Calculated properties

[MVS] Nb2SSe3 (space group P-6m2), neutral selenium monovacancy (site 3 of 3), 36 atoms/cell: density of states within about 0.4 eV of the Fermi level = 0.675 states/eV per atom
[PET-OMAD-S (machine-learned potential)] Sr5Bi3O (space group Fmmm), Sb substituting for Bi (9-fold site), 1 in 12: substitution energy = -0.32 eV
[rVV10] HgCN2 (space group P21/c), zinc at the mercury position, 12.5% Zn-doped: theoretical widest gap near the Fermi level = 1.692 eV, theoretical gap between filled and empty levels = 1.692 eV
[MVS] V3C2 (space group Cmcm): density of states within about 0.4 eV of the Fermi level = 0.472 states/eV per atom
[r²SCAN] high-pressure clinoenstatite (MgSiO3) (space group C2/c), antimony at the silicon position, sublattice concentration 1/12: substitution energy = 6.94 eV
[TM] Sc2TiB6 (space group P6/mmm), (10-10) surface, 13.9 Å film (remark: doubtful: it includes the strain energy of another functional's geometry): surface energy = 3.36 J/m2
[GGA-PBEsol] LiYS2 (space group I41/amd), (101) slab, 9.7-Å-thick slab: theoretical smallest direct gap = 2.372 eV
[GGA-PBEsol] Zr3Ti3CoSe2 (space group P31m), neutral selenium monovacancy, 27 atoms/cell: density of states within about 0.4 eV of the Fermi level = 0.985 states/eV per atom